LDA run on hexagonal Mo1 S2 Te2 W1 (P-6m2, no. 187) finished: heat of formation = -0.54 eV atom⁻¹
PET-MAD-S 1.6 (machine-learned potential) run on tetragonal Mg1 Pb4 Se2 Te3 (I-4m2, no. 119) finished: heat of formation = -0.51 eV atom⁻¹
PBEsol run on orthorhombic Ge4 Lu1 V1 (F222, no. 22) finished: heat of formation = -0.29 eV atom⁻¹
PBEsol+D3(BJ) run on 6H-CdI2 (P-3m1) (remark: doubtful: it includes the strain energy of another functional's geometry) finished: heat of formation = -0.93 eV atom⁻¹ [expt.: CdI2 (phase not stated): formation enthalpy -48 kcal/mol (298 K)]
PET-OMat-S (machine-learned potential) run on W2AgPt (Pmm2) finished: heat of formation = 0.24 eV atom⁻¹
PBE run on tetragonal Mg1 S2 Sn1 (P4/mmm, no. 123) finished: heat of formation = -0.80 eV atom⁻¹
PBE run on orthorhombic Mo2 S8 V1 W1 (Imm2, no. 44) (remark: doubtful: it includes the strain energy of another functional's geometry) finished: heat of formation = -0.89 eV atom⁻¹
WC run on monoclinic As5 In8 P3 (Pm, no. 6), Pm-ordered, unlike-pair fraction 46% (remark: doubtful: it includes the strain energy of another functional's geometry) finished: heat of formation = -0.19 eV atom⁻¹
LDA run on monoclinic Re1 S2 Se2 W1 (Pm, no. 6) (remark: doubtful: it includes the strain energy of another functional's geometry) finished: heat of formation = -0.56 eV atom⁻¹
revTPSS run on orthorhombic O4 Si1 Sn1 (Cmmm, no. 65) (remark: doubtful: it includes the strain energy of another functional's geometry) finished: heat of formation = -2.08 eV atom⁻¹
LAK run on orthorhombic C1 Ge1 Sn1 Ti1 (Pmm2, no. 25) (remark: doubtful: it includes the strain energy of another functional's geometry) finished: heat of formation = 0.45 eV atom⁻¹
LAK run on PtNiSi4 (R-3m) (remark: doubtful: it includes the strain energy of another functional's geometry) finished: heat of formation = -0.22 eV atom⁻¹